Computed values

compound & space group & functional & remark & energy of formation [eV/atom] \\
\hline
SrPbRhO4 & I4mm & SCAN & doubtful: it includes the strain energy of another functional's geometry & -1.67 \\